{"formula": "CaIrCoSi2", "sg": "I-4m2", "case": "(100) surface, 5.9 Å film", "xc": "HSE06", "remark": "doubtful: it includes the strain energy of another functional's geometry", "surface energy [J/m²]": 2.01}
{"formula": "TiMnSb", "sg": "P4/nmm", "case": "(001) surface, 12.1 Å film", "xc": "r2SCAN", "surface energy [J/m²]": 0.62}
{"formula": "tetragonal SrHN(110)", "sg": "#107", "case": "slab thickness = 10.6 Å", "xc": "rev-vdW-DF2", "remark": "doubtful: it includes the strain energy of another functional's geometry", "surface energy [J/m²]": 0.33}
{"formula": "hexagonal InCa₃N₃(0001)", "sg": "#176", "case": "slab thickness = 10.0 Å", "xc": "rMS-RPBEl", "remark": "doubtful: it includes the strain energy of another functional's geometry", "surface energy [J/m²]": 0.45}
{"formula": "tetragonal GaZn₃Pt₄(100)", "sg": "#139", "case": "slab thickness = 4.0 Å", "xc": "HISS", "remark": "doubtful: it includes the strain energy of another functional's geometry", "surface energy [J/m²]": 1.73}
{"formula": "tetragonal AgSO₄(100)", "sg": "#82", "case": "slab thickness = 11.7 Å", "xc": "MACE-MPA-0 (machine-learned potential)", "surface energy [J/m²]": 0.03}
{"formula": "cubic GaIrRuCr(110)", "sg": "#216", "case": "slab thickness = 8.4 Å", "xc": "LDA", "remark": "not the ground state; doubtful: it includes the strain energy of another functional's geometry", "surface energy [J/m²]": 2.69}
{"formula": "tetragonal Al₃AuRu₂(110)", "sg": "#123", "case": "slab thickness = 6.5 Å", "xc": "MS0", "remark": "doubtful: it includes the strain energy of another functional's geometry", "surface energy [J/m²]": 2.02}
{"formula": "tetragonal Bi₂SnCd(110)", "sg": "#122", "case": "slab thickness = 4.7 Å", "xc": "mBEEF", "remark": "doubtful: it includes the strain energy of another functional's geometry", "surface energy [J/m²]": 0.32}
{"formula": "tetragonal PuOCl(100)", "sg": "#129", "case": "slab thickness = 9.8 Å", "xc": "MACE-MPA-0 (machine-learned potential)", "surface energy [J/m²]": 0.67}
{"formula": "monoclinic Sn₃HgSbAs(001)", "sg": "#11", "case": "slab thickness = 8.9 Å", "xc": "PBEsol+D3(BJ)", "remark": "doubtful: it includes the strain energy of another functional's geometry", "surface energy [J/m²]": 0.79}
{"formula": "AgTl3Te2", "sg": "P21/c", "case": "(100) surface, 9.9 Å film", "xc": "r2SCAN", "remark": "doubtful: it includes the strain energy of another functional's geometry", "surface energy [J/m²]": 0.28}